Calculated properties

GaAl3P2Sb2 (Cm), Te substituting for Sb (site 2 of 2), 1 in 12 / DFT-LDA (remark: doubtful: it includes the strain energy of another functional's geometry) / ΔE_sub 0.02 eV
Al5P3AsSb (R3m), N substituting for As, 1 in 4 / vdW-DF-cx / calculated HOMO-LUMO energy gap ΔEHL 0.000 eV
CrRu5Al4 (P4/mmm) / DFT (PBEsol) / aggregate shear-wave velocity VS 3.790 km/s / elastic Debye temperature θD 533.9 K
BaSrNCl (112̄0) (R3m, #160), 15.7 Å thick / DFT (PBEsol) / calculated direct gap Eg,dir 1.096 eV
TiNiCuAl, (110) film, about 8 Å thick / r2SCAN meta-GGA / DOS near EF (about ±0.2 eV) 0.613 states/eV per atom
MgCd2ZnS4 (R3m), neutral Zn-on-Mg antisite, 32-atom cell, from the pure elements / OFR2 (remark: doubtful: it includes the strain energy of another functional's geometry) / defect formation energy 1.33 eV
L21 GdCu₂In (110), 9.3 Å thick / HSE06 hybrid DFT / DOS near EF (about ±0.2 eV) 0.453 states/eV per atom / spin polarization P close to the Fermi level -7.30 % / highest spin magnetic moment among all atomic sites 7.169 μ_B
HgZnSe2 (Cm), (010) surface, 10.3 Å film / HSE06 hybrid DFT / γ_surf 0.23 J m-2
RuIr2NiAl4 (P4mm), (110) surface, 8.4 Å film / DFT (PBEsol) / DOS near EF (about ±0.2 eV) 0.498 states/eV per atom
Zr₂CoGe₂ (010) (C2/m, #12), 7.9 Å thick / r2SCAN meta-GGA / calculated electronic band gap 0.00 eV
SrCaSb (I4/mmm), (100) surface, 12.1 Å film / HSE12s (remark: doubtful: a missing or small moment may come from starting with too little spin, or none) / calculated electronic band gap 0.00 eV
TaAu₂Cu (P4/mmm, #123) / MS1 / DOS near EF (about ±0.2 eV) 0.522 states/eV per atom / average vF 6.597 10⁵ m/s
Ti₄C₃O (R3̄m, #166) / r2SCAN meta-GGA / calculated electronic band gap 0.00 eV
Ba₂SnBi₂ (001) (Immm, #71), 15.3 Å thick / HISS / calculated electronic band gap 0.00 eV
Mn₅FeCo₆ (010) (Cmmm, #65), 11.9 Å thick / HSE06 hybrid DFT (remark: doubtful: it includes the strain energy of another functional's geometry) / γ_surf 1.26 J m-2
Si₅GeSn₄ (I4̄m2, #119) / r2SCAN meta-GGA / calculated largest Eg near the Fermi energy 0.466 eV / calculated HOMO-LUMO energy gap ΔEHL 0.466 eV
IrPdGe (P4/nmm), (100) surface, 7.7 Å film / r2SCAN meta-GGA / average nearest-neighbour interatomic distance 2.447 Å / distance between the top and bottom atomic planes of the slab 5.952 Å / closest atom–atom distance 2.441 Å
AuCuSn₂ (101̄0) (P3̄m1, #164), 11.0 Å thick / HSE06 hybrid DFT / DOS near EF (about ±0.2 eV) 0.373 states/eV per atom
Ga₆As₅Sb (P3m1, #156), neutral missing As atom (site 2 of 5), supercell of 36 atoms / r2SCAN meta-GGA / mean radial displacement of the defect's first coordination shell (positive outward) -0.298 Å / maximum atomic displacement in the host lattice 0.317 Å
Ba₂AuCu (110) (Fm3̄m, #225), 5.5 Å thick / DFT (PBEsol) / γ_surf 0.43 J m-2
IrN₂ (P2₁/c, #14), Sb substituting for Ir, 1 out of 16 / DFT (PBEsol) / ΔE_sub 1.88 eV
RbAgCdSe2 (I-4m2) / PET-MAD-S 1.6 (machine-learned potential) / K0 26 GPa
Pb2SnSeTe2 (P1), neutral Se vacancy (next to 4 Pb and 2 Sn), 24-atom cell, from the pure elements / DFT-LDA (remark: doubtful: it includes the strain energy of another functional's geometry) / defect formation energy 2.30 eV
CuInSTe (010) (Cc, #9), 4.1 Å thick / WC (remark: doubtful: it includes the strain energy of another functional's geometry) / γ_surf 0.37 J m-2